Simulation summary

crystal  symmetry  case  theory  remark  result
the aqueous cleavage of the Si-O bond of Si(OH)3-OH by acid hydrolysis with H3O⁺  -  3 further explicit waters, etchant at 1 mol/L, an alternative to the lowest path found, associative path  DLPNO-CCSD(T)/CBS//B3LYP-D4 plus ωB97M-V/SMD solvation  this method missed its lab check; probably too high, as the hydronium must stay beside the bond  activation free energy at 25 °C (largest rise from the reactants or any earlier minimum) 78.3 kJ/mol
monoclinic hafnium oxide  No. 14  C–Li defect pair (C$_{\mathrm{O}}$–Li$_{\mathrm{i}}$), in its lowest form at each charge  DD-r2SCAN  not checked against measurements  ε(0/-) − E$_{v}$ 3.40 eV; linear pressure coefficient of ε(0/-1) − E$_{VBM}$ 19 meV/GPa; pressure coefficient of the energy separation from the (0/-1) level up to the CBM -12 meV/GPa